{"compound": "LiSrCuF₆", "space_group": "P312", "system": "substitutional Cl impurity at the F site, 1/18 substitution", "method": "HSE06 hybrid DFT", "computed max. energy gap near EF [eV]": 4.596, "computed HOMO-LUMO gap [eV]": 2.732, "total spin moment ms of the cell [Bohr magnetons]": 6, "largest single-site spin moment (m_max) [Bohr magnetons]": 1.312}